DyScRu4Si2C2 (Amm2) | DFT-PBEsol | bulk modulus 202 GPa
junction between Si₁₋ₓGeₓ (x = 0.875) and Si on a (001) Si₀.₆₂₅Ge₀.₃₇₅ substrate | HSE06 + spin-orbit coupling | electron barrier from the first layer into the second -0.565 eV | hole barrier from the first layer into the second 0.723 eV | computed first layer's gap 0.717 eV | computed second layer's gap 0.875 eV
Ir contact to CdZnTe₂(110) | DFT-r2SCAN | interface energy 1.43 J/m²
hexagonal CuScO₂(10-10) on a monoclinic PbTi₃O₇(001) substrate | r2SCAN+rVV10 | work of separation 1.04 J/m² | shortest distance across 1.95 Å | interface dipole -0.665 eV